When P substituting for As in Sn2As2Te5 (P-3m1) (7.14% P) is calculated with TASK (remark: doubtful: the k-mesh, or the interpolation on it, may be too coarse), the calculated energy gap between occupied and unoccupied states is 0.121 eV.

When Pb_Sc in Sc6TeO12 (R-3) (1/12 substitution) is calculated with TASK, the calculated energy gap between occupied and unoccupied states is 0.440 eV.

We ran LDA on Cd3Zn2S2Te3 (Cm) and found that its calculated energy gap between occupied and unoccupied states is 0.000 eV.

We ran mBJ on Mo_Zr in ZrS (I41md) (1/18 substitution) and found that its calculated energy gap between occupied and unoccupied states is 0.000 eV.

When Na_Se (site 2 of 2) in epsilon-InSe (P-6m2) (1/16 substitution) is calculated with HSE06+D3(BJ), the calculated energy gap between occupied and unoccupied states is 0.000 eV.

We ran PBEsol on neutral V_O (5-fold site) in Ac2CoSnO6 (C2/m) (30-atom host supercell) (remark: not the ground state) and found that its calculated energy gap between occupied and unoccupied states is 0.044 eV.

When neutral Se_Au in KNaAu2Se2 (Amm2) (24-atom host supercell) is calculated with DSH, the calculated energy gap between occupied and unoccupied states is 0.000 eV.

We ran PBEsol on P_Te in Ag2HgGeS3Te (Cm) (1/4 substitution) and found that its calculated energy gap between occupied and unoccupied states is 0.000 eV.

When Ir_Mo (site 1 of 2) in beta′-MoO3 (1/8 substitution) is calculated with vdW-DF2 (remark: doubtful: the moment doesn't fit the electron count, so bands are partly filled on this k-mesh), the calculated energy gap between occupied and unoccupied states is 0.000 eV.

We ran BEEF-vdW on Cu_Mo in 2H-MoTe2 (1/8 substitution) and found that its calculated energy gap between occupied and unoccupied states is 0.000 eV.

When Zn substituting for Ga in GaAl2BN4 (I-4) (1 in 5) is calculated with DD-r2SCANH, the calculated energy gap between occupied and unoccupied states is 0.000 eV, the total spin magnetic moment of the cell is 1 μ_B and the maximum site-projected spin moment is 0.133 μ_B.

We ran r²SCAN on Nb substituting for Ti in TiOsRuSi (F-43m) (25% Nb) and found that its calculated energy gap between occupied and unoccupied states is 0.000 eV.

When a neutral Sn vacancy (site 1 of 5) in Si7Ge2Sn5 (P1) (42-atom cell) is calculated with HSE06, the calculated energy gap between occupied and unoccupied states is 0.000 eV.

When Cd2OSe (Pnma) is calculated with r²SCAN, the calculated energy gap between occupied and unoccupied states is 0.000 eV.

When neutral V_O in Na2TlNbO4 (I-42m) (32-atom host supercell) is calculated with HSE06, the calculated energy gap between occupied and unoccupied states is 2.163 eV.

When Co_Nb in fergusonite YNbO4 (C2/c) (1/4 substitution) is calculated with DD-RSH-CAM, the calculated energy gap between occupied and unoccupied states is 1.161 eV, the total spin magnetic moment of the cell is 4 μ_B and the maximum site-projected spin moment is 3.463 μ_B.

We ran PBEsol+SOC on Ti_Ge in rhombohedral GeTe (1/16 substitution) and found that its calculated energy gap between occupied and unoccupied states is 0.000 eV.

When LaAgInGa (F-43m) is calculated with SG4, the calculated energy gap between occupied and unoccupied states is 0.000 eV.

We ran GW (G0W0@r2SCAN) on Ge_B in BaBF5 (Pmn21) (1/4 substitution) and found that its calculated energy gap between occupied and unoccupied states is 4.970 eV.

When neutral Al_i in GaAl6PAs6 (R3m) (42-atom host supercell) is calculated with HSE06, the calculated energy gap between occupied and unoccupied states is 0.000 eV.

When Ga4P3Sb (Amm2) is calculated with LDA, the calculated energy gap between occupied and unoccupied states is 0.000 eV.

When Co_Ta in M'-GdTaO4 (1/4 substitution) is calculated with DD-r2SCANH, the calculated energy gap between occupied and unoccupied states is 2.576 eV, the total spin magnetic moment of the cell is 30 μ_B and the maximum site-projected spin moment is 6.951 μ_B.

We ran r²SCAN on a neutral Cl-on-Tl antisite in TlO3Cl (R3m) (35-atom cell) and found that its calculated energy gap between occupied and unoccupied states is 0.000 eV.

When Al_Sn in ZrSnSe4 (P21/m) (1/6 substitution) is calculated with LDA, the calculated energy gap between occupied and unoccupied states is 0.000 eV.

We ran HSE06 on Na_Ba (site 1 of 3) in Ba5Ta4O15 (P-3m1) (1/5 substitution) and found that its calculated energy gap between occupied and unoccupied states is 0.000 eV and its maximum site-projected spin moment is 0.092 μ_B.

We ran DD-RSH-CAM on Au substituting for Be in BeO (P42/mnm) (1 in 32) and found that its calculated energy gap between occupied and unoccupied states is 4.620 eV, its total spin magnetic moment of the cell is 1 μ_B and its maximum site-projected spin moment is 0.547 μ_B.

When Co substituting for In in chalcopyrite AgInS2 (I-42d) (1 in 8) is calculated with M11, the calculated energy gap between occupied and unoccupied states is 5.748 eV, the total spin magnetic moment of the cell is 4 μ_B and the maximum site-projected spin moment is 3.098 μ_B.

When Sn_In (4-fold site) in tetragonal InTe (1/16 substitution) is calculated with PBEsol (remark: doubtful: the moment doesn't fit the electron count, so bands are partly filled on this k-mesh), the calculated energy gap between occupied and unoccupied states is 0.000 eV.

When C_Ge (site 6 of 9) in Ge9Si7 (R3m) (1/27 substitution) is calculated with PBEsol, the calculated energy gap between occupied and unoccupied states is 0.000 eV.

When N substituting for O (next to 1 Si) in SnGeSi2O8 (P-4) (1 in 16) is calculated with HSE06, the calculated energy gap between occupied and unoccupied states is 3.218 eV, the total spin magnetic moment of the cell is 1 μ_B and the maximum site-projected spin moment is 0.598 μ_B.

When neutral V_O (site 8 of 8) in Mg3Ga2GeO8 (Cm) (28-atom host supercell) is calculated with DSH, the calculated energy gap between occupied and unoccupied states is 2.454 eV.

We ran PBEsol0 on neutral Li_i in Mg3VO4 (P2/c) (32-atom host supercell) and found that its calculated energy gap between occupied and unoccupied states is 0.000 eV.